baddeleyite-type HfO₂, defect pair of Hf-site Ti and Hf-site Si, charge -1, spin 1/2, about C1 symmetry, nucleus: Ti with 7 O at 2.01 to 2.33 Å and 1 Si at 2.83 Å, part of the defect and with the most spin | HSE06 (remark: transition-metal guests' couplings missed their lab check; the orbital term is left out, and may be large) | ⁴⁷Ti anisotropic hyperfine coupling b (A∥ = a + 2b): 16.4 MHz
rutile TiO2 (P42/mnm), Mg on Ti's site next to a vacancy of O, charge -1, spin 1/2, about C1 symmetry, nucleus: Ti with 6 O at 1.88 to 2.02 Å, 2.93 Å from the atom with the most spin | r2SCAN on HSE06 geometries (remark: hardly checked against measurements for such a metal; the orbital term is left out, and may be large; in a test radical the isotropic part was over 25% off the all-electron value) | ⁴⁷Ti anisotropic hyperfine coupling b (A∥ = a + 2b): -1.28 MHz